| Crystal | Method | Remark | Defect formation energy in the neutral charge state, with the chemical potential set by O₂ gas [eV] |
|---|---|---|---|
| an adatom of O on free-standing monolayer WSe2 (2H) under 2% biaxial compression | HSE06 | the same atoms are lower as another defect; not checked against measurements | 0.71 |